Computed values

According to r²SCAN with spin–orbit coupling, Co$_2$Zr$_3$ in C2/m has a magnetic anisotropy constant of 0.18 MJ/m³ and a magnetic anisotropy energy of 0.051 meV per magnetic atom.
At the evGW0 level, Ba$_2$O$_{11}$Te$_2$V$_2$ in P2$_1$/m (r2SCAN-optimized structure) shows a calculated band gap of 5.7 eV.
At the r²SCAN+U+rVV10 level, CaFeCl6 in C2/c shows an energy of formation of -1.4 eV per atom.
According to r²SCAN+rVV10 and r²SCAN, BaBiCuSe3 in P21/m has an electron polaron mass of 0.46 m_e.
According to r²SCAN with spin–orbit coupling, Ir2MnGa in Fm-3m has an orbital moments (spins along [1 1 −1], Ir) of -0.019 μB, an orbital moments (spins along [1 1 −1], Mn) of 0.061 μB, an orbital moments (spins along [1 −1 0], Ir) of 0.005 μB and an orbital moments (spins along [1 −1 0], Mn) of 0.061 μB.
According to r²SCAN with spin–orbit coupling, positive charge carriers (holes) in Bi$_2$Pb$_2$Se$_5$ in P$\bar{3}$m1 (remark: The undoped crystal's own electrons and holes change the coefficient by 10 μV/K or more up to 10¹⁸ per cm³ at 300 K, up to 10¹⁹ at 600 K and up to 10²⁰ at 900 K, and the second set's often at heavier doping and lower temperature too. Those values hang on the gap, and on giving electrons and holes the same relaxation time. r2SCAN usually makes a gap too narrow. HSE06 gives these bands a gap of 0.30 eV) has a Seebeck coefficient at 600 K (doping 1e+18 per cm³) of 86 μV/K.
According to r²SCAN+rVV10, the Mössbauer hyperfine parameters of 197Au in AuLaSb$_2$ in I4/mmm has a quadrupole splitting (Au) of -0.40 mm/s, a field gradient Vzz (Au) of -3.80 ×10²¹ V/m² and a field gradient's asymmetry (Au) of 0.00.
According to r²SCAN with spin–orbit coupling, Co$_7$Fe$_2$Y$_3$ in R$\bar{3}$m has an orbital moments (spins along c, Fe) of 0.054 μB and an orbital moments (spins along a, Fe) of 0.051 μB.
At the r2SCAN meta-GGA level, calcium gallium germanium garnet in Ia$\bar{3}$d (T = 600 K) shows a frequency below which heat is carried in 100 nm grains (50%) of 75 cm-1 and a frequency below which heat is carried in 100 nm grains (90%) of 205 cm-1.
At the r2SCAN meta-GGA level, the Mössbauer hyperfine parameters of 193Ir in Ba$_3$IrO$_9$RuYb in P6$_3$mc shows a quadrupole splitting (Ir) of 5.55 mm/s, a field gradient Vzz (Ir) of 35.8 ×10²¹ V/m² and a field gradient's asymmetry (Ir) of 0.17.
At the r2SCAN meta-GGA level, Ag$_2$Au$_4$Sr in I4/mmm shows a field gradient Vzz (Au) of -14.3 ×10²¹ V/m², a field gradient's asymmetry (Au) of 0.97, a quadrupole coupling size (Au) of 189 MHz and a highest NQR line (Au) of 108 MHz.
According to r²SCAN with spin–orbit coupling, Nb2Cr3Mn in R-3m has an orbital moments (spins along [110], Mn) of -0.002 μB, an orbital moments (spins along [1 −1 0.23], Nb) of 0.006 μB, an orbital moments (spins along [1 −1 0.23], Cr) of -0.017 μB and an orbital moments (spins along [1 −1 0.23], Mn) of -0.003 μB.
At the r²SCAN with spin–orbit coupling level, InSbTe3 in P21/m (remark: The undoped crystal's own electrons and holes change the coefficient by 10 μV/K or more up to 10²⁰ per cm³ at 300 K, up to 10²¹ at 600 K and up to 10²¹ at 900 K, and the second set's often at heavier doping and lower temperature too. Those values, of which some even have their sign reversed, hang on the overlap, and on giving electrons and holes the same relaxation time. r2SCAN can close a real gap) shows a undoped Seebeck coefficient (third, 600 K) of 0 μV/K.
At the r²SCAN+rVV10 level, BaSe$_3$Te in P2$_1$/c shows an elastic constant (C11) of 55.3 GPa.
At the r²SCAN+rVV10 level, AuITe in P2$_1$/c shows a field gradient Vzz (Au) of 19.6 ×10²¹ V/m², a field gradient's asymmetry (Au) of 0.28, a quadrupole coupling size (Au) of 259 MHz and a highest NQR line (Au) of 131 MHz.
According to r²SCAN with spin–orbit coupling, Ti2VAuC in P4/mmm has a magnetic anisotropy constant of 0.50 MJ/m³ and a magnetic anisotropy energy of 0.22 meV per magnetic atom.
According to r²SCAN with HSE06's shift, amorphous Sb$_{31}$Se$_{69}$ has a calculated Tauc gap of 1.506 eV and a refractive index at 1550 nm of 3.016.
At the r2SCAN meta-GGA level, CoGaLa$_2$ in P2$_1$/m shows a mean spins by Hirshfeld partitioning (Co) of 1.25 μB.
At the r2SCAN meta-GGA level, GeNiV in Pnma shows a Neel temperature of 449 K and a fastest magnon speed of 69 km/s.
At the r2SCAN meta-GGA level, AuRh$_2$Ti$_3$ in P4/mmm shows a field gradient Vzz (Au) of -4.86 ×10²¹ V/m², a field gradient's asymmetry (Au) of 0.00, a quadrupole coupling size (Au) of 64.2 MHz and a highest NQR line (Au) of 32.1 MHz.
At the r²SCAN+rVV10 and r²SCAN level, ordered MoTe$_{1.5}$Se$_{0.5}$ in P3m1 shows a hole Frohlich coupling of 0.112, a hole polaron binding of 3.4 meV and a hole polaron mass of 1.7 m_e.
At the r²SCAN+U level, Ca$_2$EuI$_6$ in C2/m shows a Curie Weiss temperature of 2.7 K.
According to HSE06 hybrid DFT, Cu substituting for Mg in β-magnesium diphosphate has a transition level above valence band (+1/0) of 0.23 eV and a transition level below conduction band (+1/0) of 7.26 eV.
According to r²SCAN+U, AsHMn$_2$O$_5$ in Pnnm (T = 300 K) has a lattice thermal conductivity within one 100 nm grain (a) of 1.5 W/(m K) and a lattice thermal conductivity within one 100 nm grain (c) of 1.9 W/(m K).
At the r²SCAN with spin–orbit coupling level, Ga$_3$Ni$_{12}$Si in P4/mmm shows a magnetic anisotropy constant of 0.0095 MJ/m³ and a magnetic anisotropy energy of 0.0009 meV per magnetic atom.
According to r²SCAN with spin–orbit coupling, AsBiCrO$_6$ in C2 has a magnetic anisotropy constant of 0.080 MJ/m³ and a magnetic anisotropy energy of 0.054 meV per magnetic atom.
According to r²SCAN+U+rVV10, Co$_2$MnO$_6$ in C2/m has a hole mass (at 18° from [10−1]) of 2.0 m_e, a hole mass (at 23° from [101]) of 2.4 m_e and a hole mass (along b) of 2.7 m_e.
According to r²SCAN with spin–orbit coupling, AlFeRhTa in F$\bar{4}$3m has a magnetic anisotropy constant of -1.14 MJ/m³ and a magnetic anisotropy energy of -0.40 meV per magnetic atom.
At the r²SCAN+rVV10 level, HgC$_4$N$_2$H$_4$Br$_2$ in C2/m shows a field gradient Vzz (Hg) of 7.13 ×10²¹ V/m², a field gradient's asymmetry (Hg) of 0.29, a quadrupole coupling size (Hg) of 66.7 MHz, a highest NQR line (Hg) of 33.8 MHz and a field gradient Vzz (C) of 3.51 ×10²¹ V/m².
According to HSE06 with spin–orbit coupling, electron carriers in BiS$_3$Sb in Pnma has a Seebeck coefficient at 300 K (doping 1e+21 per cm³) of -8 μV/K.
According to DD-RSH-CAM, a missing W atom in BO$_9$Tb$_3$W in P6$_3$ (remark: further charges may be stable; 4f levels left out) has a transition level above valence band (+1/-2) of 2.83 eV and a transition level below conduction band (+1/-2) of 3.35 eV.
At the r²SCAN with spin–orbit coupling level, Co$_2$Ni in C2/m shows an orbital moments (spins along [1 0 −0.79], Ni) of 0.044 μB.